First-principles data

* AgMnSnS4 (Imma), at 600 K: r²SCAN a-axis lattice thermal conductivity 1.2 W m-1 K-1, lattice thermal conductivity along the b axis 1.4 W m-1 K-1, κ_lat (c axis) 0.98 W m-1 K-1